DFT results

compound & case & theory & remark & out-of-plane electric field in the film (negative if it opposes the polarization) [MV/cm] \\
\hline
shorted FeCAP made of (001)-oriented Pca21 Hf$_{0.5}$Zr$_{0.5}$O$_2$ and W(110) electrodes & t$_{FE}$ = 6 cation layers, cation-ordered, W (bcc) strained to the FE, abrupt interfaces, single domain, P referenced to Fm-3m fluorite & RPBE on r2SCAN+rVV10 geometries & not checked against measurements; the film is so thin that its interfaces distort its middle & 1.9 \\